DFT results

When the P42/nmc HfO2(001)/R3m GeTe(11-20) interface is calculated with r2SCAN+rVV10, the ideal work of separation is 0.375 J m⁻², the minimum interfacial distance is 2.07 Å and the interfacial dipole energy is -0.169 eV.
When the P63mc InN(11-20)/P-4m2 InGaAs2(001) [zincblende (100)] interface is calculated with r2SCAN+rVV10, the ideal work of separation is 1.58 J m⁻², the minimum interfacial distance is 1.90 Å and the interfacial dipole energy is 0.221 eV.
We ran r2SCAN+rVV10 on Fm-3m CaS(100) on Cmc21 Sr2Nb2O7(010) and found that its ideal work of separation is 0.560 J m⁻², its minimum interfacial distance is 2.38 Å and its interfacial dipole energy is 0.0262 eV.
When the Fm-3m Rh(100)/P4/mmm MnGa(001) interface, fit 2 is calculated with r2SCAN+rVV10, the ideal work of separation is 5.82 J m⁻² and the minimum interfacial distance is 2.64 Å.
When the P-3m1 Mg3Sb2(10-11)/Pnma SnSe(100) interface is calculated with r2SCAN+rVV10, the ideal work of separation is 0.504 J m⁻², the minimum interfacial distance is 2.64 Å and the interfacial dipole energy is -0.0607 eV.
We ran r2SCAN+rVV10 on the F-43m GaAs(111)B/R3m Sb2TeSe2(0001) interface and found that its ideal work of separation is 0.359 J m⁻² and its minimum interfacial distance is 2.69 Å.
We ran r2SCAN+rVV10 on the Pm-3m KMgF3(100)/Fm-3m NaCl(100) interface and found that its ideal work of separation is 0.765 J m⁻², its minimum interfacial distance is 2.50 Å and its interfacial dipole energy is -0.388 eV.
We ran r2SCAN+rVV10 on the Fm-3m BaF2(111)/Pnnm RuSb2(010) interface, fit 3 and found that its ideal work of separation is 0.216 J m⁻², its minimum interfacial distance is 2.16 Å and its interfacial dipole energy is -1.08 eV.
When I41/a CaWO4(001) on Fm-3m Cs2SnCl6(100) is calculated with r2SCAN+rVV10, the ideal work of separation is 0.204 J m⁻², the minimum interfacial distance is 3.03 Å and the interfacial dipole energy is 0.765 eV.
When the P42/mnm TaO2(100)/F-43m ZnSe(110) interface is calculated with r2SCAN+rVV10 (remark: this method failed a lab check: work of separation), the ideal work of separation is 0.259 J m⁻².
When the R-3c GaF3(01-12)/R-3c RhF3(01-12) interface is calculated with r2SCAN+rVV10, the ideal work of separation is 2.15 J m⁻², the minimum interfacial distance is 1.89 Å and the interfacial dipole energy is 0.653 eV.
We ran r2SCAN+rVV10 on the I41/amd TiO2(101)/Fm-3m K2Pt(110) interface and found that its ideal work of separation is 1.06 J m⁻², its minimum interfacial distance is 2.39 Å and its interfacial dipole energy is 2.61 eV.
We ran r2SCAN+rVV10 on the Fm-3m RbF(100)/Pbam Ca2SnO4(010) interface and found that its ideal work of separation is 0.703 J m⁻², its minimum interfacial distance is 2.31 Å and its interfacial dipole energy is -1.51 eV.
We ran r2SCAN+rVV10 on the P63mc MgTe(10-10)/P21/c Ba2TiO4(001) interface and found that its ideal work of separation is 1.14 J m⁻², its minimum interfacial distance is 1.95 Å and its interfacial dipole energy is 3.31 eV.
We ran r2SCAN+rVV10 on W(110)/polar orthorhombic hafnia-structured ZrO2(100) (remark: this method failed a lab check: a work of adhesion's change between two substrates) and found that its ideal work of separation is 2.20 J m⁻², its interfacial work of adhesion (bounded above by 2γ of the metal) is 2.20 J m⁻² and its equilibrium contact angle is 116 deg.
We ran r2SCAN+rVV10 on Fm-3m Pd(110) on P4/mmm TaRu(101) and found that its ideal work of separation is 4.57 J m⁻², its minimum interfacial distance is 2.44 Å and its contact potential is 0.277 eV.
When Fm-3m Al(110) on F-43m ZnSe(110) is calculated with r2SCAN+rVV10 (remark: this method failed a lab check: work of separation), the ideal work of separation is 0.755 J m⁻².
We ran r2SCAN+rVV10 on P41212 Ti5Si4(001) on Fm-3m RbCl(100) (remark: this method failed a lab check: work of separation) and found that its ideal work of separation is 0.878 J m⁻².
We ran r2SCAN+rVV10 on the Fm-3m PbTe(100)/P213 RuSi(110) interface, fit 3 and found that its ideal work of separation is 1.30 J m⁻², its minimum interfacial distance is 2.53 Å and its interfacial dipole energy is -1.51 eV.
When the F-43m ZnS(110)/Ia-3 Ho2O3(110) interface is calculated with r2SCAN+rVV10, the ideal work of separation is 1.49 J m⁻², the minimum interfacial distance is 1.94 Å and the interfacial dipole energy is 2.64 eV.
When the Fm-3m SrO(100)/Pm-3m Sr3BiN(110) interface, fit 2 is calculated with r2SCAN+rVV10, the ideal work of separation is 0.522 J m⁻², the minimum interfacial distance is 2.53 Å and the interfacial dipole energy is -0.505 eV.
We ran r2SCAN+rVV10 on the Pnma NaMgF3(010)/I41/a SrMoO4(001) interface and found that its ideal work of separation is 1.18 J m⁻², its minimum interfacial distance is 2.09 Å and its interfacial dipole energy is 0.317 eV.
We ran r2SCAN+rVV10 on the Fm-3m CeO2(111)/F-43m AlP(111)A interface, fit 2 and found that its ideal work of separation is 2.12 J m⁻², its minimum interfacial distance is 1.79 Å and its interfacial dipole energy is -0.384 eV.
We ran r2SCAN+rVV10 on P42/nmc ZrO2(100) on I4/mmm Ba2ZrS4(001), fit 2 and found that its ideal work of separation is 0.698 J m⁻², its minimum interfacial distance is 2.63 Å and its interfacial dipole energy is 0.563 eV.